compound & system & method & remark & result \\
\hline
amorphous phase of In-Ga-Zn-O with 3:1:2 cation stoichiometry & In atom (neighbours O at 2.06, 2.16, 2.16, 2.18 and 2.28 Å; nearest metal Ga at 3.16 Å; 2.3 Å from the defect) at an O vacancy (charge +2; the missing O was bonded to 2 In, 1 Ga and 1 Zn; nearest metals In at 2.1 Å, In at 2.3 Å, Ga at 2.4 Å, Zn at 2.9 Å and Ga at 3.3 Å) & r2SCAN & such values missed their lab check, which had only other elements; a learned potential made the glass; includes a lasting rearrangement of the glass & ¹¹⁵In NMR quadrupolar coupling parameter C_Q 409 MHz; quadrupolar asymmetry 0.32 \\
amorphous InGaZnO4 & In atom (bonded to 5 O; 3.68 Å from the defect) at an O vacancy holding one H (charge -1; as H on metal; the missing O was bonded to 3 In and 1 Ga; nearest metals In at 1.6 Å, In at 1.8 Å, In at 2.2 Å, Zn at 3.5 Å and Ga at 3.6 Å) & r2SCAN & such values missed their lab check, which had only other elements; a learned potential made the glass; metals trap two of the electrons, and in HSE06 such forms are almost never as stable as charge +1 & ¹¹⁵In NMR quadrupolar coupling parameter C_Q -122 MHz; quadrupolar asymmetry 0.68 \\
amorphous phase of In-Ga-Zn-O with 3:1:1 cation stoichiometry & In atom (bonded to 5 O at 2.02 to 2.55 Å), defect-free, melt-quenched sample 1 & HSE06 on r2SCAN geometries & such values missed their lab check, which had only other elements; a learned potential made the glass; the sign means little, as η is near 1 & ¹¹⁵In NMR quadrupolar coupling parameter C_Q -344 MHz \\
amorphous phase of In-Ga-Zn-O with 2:1:1 cation stoichiometry & In atom (bonded to 6 O at 2.14 to 2.28 Å), defect-free, melt-quenched sample 5 & r2SCAN & such values missed their lab check, which had only other elements; a learned potential made the glass & ¹¹⁵In NMR quadrupolar coupling parameter C_Q 142 MHz; quadrupolar asymmetry 0.75 \\
amorphous In2O3 & In atom (bonded to 6 O at 2.10 to 2.52 Å), defect-free, melt-quenched sample 1 & HSE06 on r2SCAN geometries & such values missed their lab check, which had only other elements; a learned potential made the glass & ¹¹⁵In NMR quadrupolar coupling parameter C_Q 285 MHz \\
non-crystalline In-Zn oxide of metal composition In:Zn = 1:1 & In atom (bonded to 5 O; to 6 O without the defect; 2.31 Å from the defect) at an O vacancy (charge 0; the missing O was bonded to 1 In and 3 Zn; nearest metals Zn at 1.4 Å, Zn at 1.8 Å, Zn at 1.9 Å, In at 2.3 Å and Zn at 3.0 Å) & HSE06 on r2SCAN geometries & such values missed their lab check, which had only other elements; a learned potential made the glass; the sign means little, as η is near 1 & ¹¹⁵In NMR quadrupolar coupling parameter C_Q 173 MHz \\
non-crystalline In-Zn oxide of metal composition In:Zn = 5:1 & In atom (bonded to 4 O; 3.01 Å from the defect) at an O vacancy holding one H (charge +1; as H on metal; the missing O was bonded to 3 In and 1 Zn; nearest metals In at 2.0 Å, Zn at 2.5 Å, In at 2.6 Å, In at 2.8 Å and In at 3.0 Å) & HSE06 on r2SCAN geometries & such values missed their lab check, which had only other elements; a learned potential made the glass & ¹¹⁵In NMR quadrupolar coupling parameter C_Q 306 MHz \\